DFT results

Q: What does r²SCAN+rVV10 give for the reaction N-H* + AlMe2(OiPr) → N-AlMe(OiPr)* + CH4 (first ligand exchange) on Si(100)-2×1 saturated with coadsorbed NH2 and H (one pair per dimer, all NH2 on one side of the row) (1.18 nm² cell)?
A: The length of the newly formed Al–N bond in the product is 1.78 Å.